HSE06 on r2SCAN geometries run on carborundum (F-43m, #216), H interstitial at the C-core 30° Shockley partial dislocation, Burgers vector 1/6⟨112⟩, line along ⟨110⟩, glide plane (111), core structure: glide set, with its core atoms paired along the line, one defect per 12.3 Å of line (remark: not checked against measurements) finished: lowest-formation-energy charge state in the dislocation core, E_F at midgap = 0.00 e, lowest-formation-energy charge state in the bulk crystal, E_F at midgap = 1 e, 0/-1 charge-state transition energy at the dislocation core, referenced to the bulk valence band edge = 1.67 eV, (+1/-1) transition level above the bulk valence band maximum for the defect in bulk material = 1.75 eV
HSE06 on r2SCAN geometries run on extra Ag atom in amorphous SiO2 with one OH group per six Si, midgap Fermi level (remark: not checked against measurements; the glass is a bond-switching model) finished: ground-state charge state = 1 e
HSE06 on r2SCAN geometries run on germanium (Fd-3m, #227), 90° Shockley partial dislocation with an Ag interstitial, Burgers vector 1/6⟨112⟩, line along ⟨110⟩, glide plane (111), core structure: glide set, with the double-period reconstruction, one defect per 16.1 Å of line (remark: not checked against measurements; an electronic state is unsure) finished: lowest-formation-energy charge state in the dislocation core, E_F at midgap = 1 e, lowest-formation-energy charge state in the bulk crystal, E_F at midgap = 1 e, +1/-1 charge-state transition energy at the dislocation core, referenced to the bulk valence band edge = 0.52 eV
HSE06 on r2SCAN geometries run on Si (Fd-3m), interstitial Si at the perfect screw dislocation, Burgers vector 1/2⟨110⟩, line along ⟨110⟩, core structure: glide set, reconstructed with a double period, one defect per 15.4 Å of line (remark: not checked against measurements) finished: lowest-formation-energy charge state in the dislocation core, E_F at midgap = 0.00 e, lowest-formation-energy charge state in the bulk crystal, E_F at midgap = 2 e, 0/-1 charge-state transition energy at the dislocation core, referenced to the bulk valence band edge = 0.80 eV, (+2/+1) transition level above the bulk valence band maximum for the defect in bulk material = 0.70 eV, (+1/0) transition level above the bulk valence band maximum for the defect in bulk material = 0.76 eV, (0/-1) transition level above the bulk valence band maximum for the defect in bulk material = 0.96 eV
r2SCAN+rVV10 on r2SCAN geometries run on added Bi atom in a-SiN:H (H content 20 at.%), midgap Fermi level (remark: not checked against measurements; the glass is a bond-switching model; no lower charge was tried) finished: ground-state charge state = 0.00 e
DD-PBE0 on r2SCAN geometries run on interstitial La atom in Si-rich hydrogenated amorphous silicon nitride (a-SiN:H) containing 13 at.% H, midgap Fermi level (remark: not checked against measurements; the glass is a bond-switching model) finished: ground-state charge state = 1 e
HSE06 on r2SCAN geometries run on GaAs (F-43m), As vacancy at the Ga core of the perfect 60° dislocation, Burgers vector 1/2⟨110⟩, line along ⟨110⟩, glide plane (111), core structure: glide set, with a 5/7 ring and a single period, one defect per 16.0 Å of line (remark: not checked against measurements) finished: lowest-formation-energy charge state in the dislocation core, E_F at midgap = -1 e, lowest-formation-energy charge state in the bulk crystal, E_F at midgap = 1 e, (+3/+1) transition level above the bulk valence band maximum for the defect in bulk material = 0.08 eV, (+1/-1) transition level above the bulk valence band maximum for the defect in bulk material = 0.80 eV, (-1/-3) transition level above the bulk valence band maximum for the defect in bulk material = 1.13 eV
HSE06 on r2SCAN geometries run on carbon (Fd-3m, #227), interstitial C in the core of the full 60° dislocation, Burgers vector 1/2⟨110⟩, line along ⟨110⟩, glide plane (111), core structure: glide set, with a 5/7 ring and its core atoms paired along the line, one defect per 10.1 Å of line (remark: not checked against measurements) finished: lowest-formation-energy charge state in the dislocation core, E_F at midgap = 0.00 e, lowest-formation-energy charge state in the bulk crystal, E_F at midgap = 0.00 e, +1/0 charge-state transition energy at the dislocation core, referenced to the bulk valence band edge = 0.88 eV, 0/-1 charge-state transition energy at the dislocation core, referenced to the bulk valence band edge = 3.07 eV, -1/-2 charge-state transition energy at the dislocation core, referenced to the bulk valence band edge = 4.12 eV, (+1/0) transition level above the bulk valence band maximum for the defect in bulk material = 1.13 eV